Computed values

formula  system  functional  remark  solute segregation energy, referenced to a substitutional site in bulk Cu (negative values favour segregation) [eV]
bismuth at the Σ3 (112)[1-10] symmetric tilt grain boundary in fcc copper  one Cu atom replaced by solute per 0.63 nm² of GB, 2.0 Å from the boundary plane  r²SCAN  this method missed its lab check  -0.11